DFT results

| compound | system | method | remark | ¹⁷O quadrupolar coupling constant C_Q [MHz] |
|---|---|---|---|---|
| amorphous In-Ga mixed oxide with a molar In-to-Ga ratio of 1:5 | O atom (bonded to 2 In and 1 Ga at 1.82 to 2.13 Å), pristine structure from quench run 7 | LAK on r2SCAN geometries | such values missed their lab check; a learned potential made the glass | 4.65 |
| amorphous In-Ga mixed oxide with a molar In-to-Ga ratio of 2:1 | O atom (bonded to 3 In and 1 Ga; 3.49 Å from the defect) at interstitial H (charge -1; as a hydroxyl; nearest metals Ga at 2.4 Å, In at 2.5 Å, In at 2.7 Å, In at 2.7 Å and In at 2.8 Å) | LAK on r2SCAN geometries | such values missed their lab check; a learned potential made the glass; metals trap two of the electrons, and in HSE06 such forms are almost never as stable as charge +1; the sign means little, as η is near 1 | 1.35 |